Calculated properties

r2SCAN+rVV10 predicts that tetrakis(tert-butoxo)hafnium adsorbed on TiN(111), with a full layer of NH in the places of the next N (1.47 nm² cell) (remark: not checked against measurements) has an E_ads of the molecule (negative = bound) of -1.06 eV.

optB88-vdW//r2SCAN+rVV10 gives tetraisopropoxohafnium adsorbed on a full inhibitor layer of aniline (bound by aniline + OH* → C6H6N* + H2O; 4.2 per nm²), less one molecule per cell, on amorphous HfO2 with 6.7 OH/nm² (1.19 nm² cell) (remark: not checked against measurements; crowded by its periodic images; one patch of a glass that a learned potential made) an E_ads of the molecule (negative = bound) of -1.41 eV.